- bilayer of α-In2Se3-type In2S3 (fourfold side down) on α-In2Se3-type In2S3 (fourfold side up) in AcBbA AcCbA stacking, atomic planes listed from the bottom, A/B/C for anions and a/b/c for cations: rev-vdW-DF2 (remark: not checked against measurements; a layer's own planes slip at some shifts, so it may keep its form only by symmetry; sensitive to the choice of valence shells) energy relative to AcBbA BaAcB stacking 86.13 meV per unit cell, vertical distance between the nearest atomic planes of adjacent layers 3.689 angstrom